Compound & Case & Method & Remark & Ni 2p3/2 binding energy shift relative to the substrate peak [eV] \\
\hline
bare NiSi(010), in the setting Pnma, whose b is the shortest axis & surface Ni atom (bonded to 5 Si, and to Si of the adsorbate; 1.4 Å below the adsorbate-free surface's top heavy atom) beside reacted SiH2 (split into SiH (on Ni and Si) and H (on Ni)), coverage 0.89 per nm² & RPBE ΔSCF on r2SCAN+rVV10 geometries & its lab check passed, but had no case like this; the thin slab distorts; the surface is metastable, as it has a lower form; other products may be lower & -0.27 \\